Computed values

When a Na atom occupying an Al lattice site (Na(Al)) in wurtzite AlN (P6_3mc, No. 186) (charge -1, spin 1/2, about Cs symmetry, nucleus: Al with 4 N at 1.81 to 1.91 Å, 5.12 Å from the atom with the most spin, mean of 2 alike) is calculated with DD-PBE0 on HSE06 geometries, the ²⁷Al quadrupolar coupling constant is -7.28 MHz and the net spin within the atom's Voronoi cell is 0.000 electrons.
We ran rev-vdW-DF2 on an ordered monolayer of the carboxylic acid C11H5F17O2 (R-COOH → RCOO* + H*, R = 1H,1H,2H,2H-perfluorodecyl, H* on a surface anion) on bare rutile GeO2(110) (3.74 molecules per nm², 2 per cell) (remark: not checked against measurements; sensitive to the slab's thickness) and found that its monolayer formation energy per molecule from the uncoated substrate and the vapor (negative values favorable) is -2.34 eV and its areal reaction energy ΔE/A (uncoated surface and gas as reference, ΔE < 0 favorable) is -8.8 eV/nm².
We ran RPBE + harmonic transition-state theory on rescaled r2SCAN geometries and vibrations on an added carbon atom in amorphous TiN (mean of per-cell values, not corrected for tunneling) (remark: not checked against measurements; a site's energy may be too low, if the glass itself settled; a most stable site has a host atom moved to another place, and a lower one may have been missed; leaves out a cell with no converged saddle; for H in metallic glasses such barriers are mostly above the measured ones; a learned potential made the glass; may be off by several orders of magnitude) and found that its common logarithm of the diffusion coefficient D (m² s⁻¹) at 25 °C is -62.9, its common logarithm of the diffusion coefficient D (m² s⁻¹) at 100 °C is -51.6 and its common logarithm of the diffusion coefficient D (m² s⁻¹) at 400 °C is -31.6.
We ran r2SCAN+rVV10//rev-vdW-DF2 on the cleavage of adsorbed SiH3Cl to adsorbed SiH2Cl plus adsorbed H on Ni/Si-terminated NiSi(111) precovered to 1.9 dmap per nm² (1.54 nm² cell, dmap: 1-dimethylamino-2-propoxide) (remark: the same calculation in rev-vdW-DF2 missed its lab check on clean surfaces' barriers; the layer rearranges into a lower form than its reference; the layer has a lower arrangement that the search missed) and found that its activation barrier for the back reaction starting from separately adsorbed products is 1.10 eV.